Computed values

- HfSr2O4 in Pbam, #55: LDA (remark: doubtful: it includes the strain energy of another functional's geometry) formation energy per atom -3.49 eV/atom
- Ti4CO in P2/m, #10: vdW-DF2 formation energy per atom -1.30 eV/atom